{"formula": "otherwise clean Si(001)-2×1", "case": "reaction SiHCl2* → SiHCl* + Cl* (decomposition of an adsorbed fragment; the group's Cl moves to a surface Si atom that is three or more bonds from its site, and its Si atom bonds to a surface Si atom that is two bonds from its site) at the two atoms of one dimer (Si-SiHCl2 and Si-H), 2.36 nm² cell", "xc": "transition-state theory on HSE06-D3(BJ)//r²SCAN+rVV10", "remark": "r2SCAN+rVV10 missed its lab check on barriers; a state with two lone dangling bonds may have a lower, spin-polarized form", "log10 of the rate constant of crossing the barrier in s⁻¹ (from the start of the path, 400 °C)": 7.1, "log10 of the rate constant of crossing the barrier in s⁻¹ (from the start of the path, 600 °C)": 8.3, "log10 of the rate constant of crossing the barrier in s⁻¹ (from the start of the path, 800 °C)": 9.1, "log10 of the rate constant of crossing the barrier in s⁻¹ (from the start of the path, 1000 °C)": 9.6}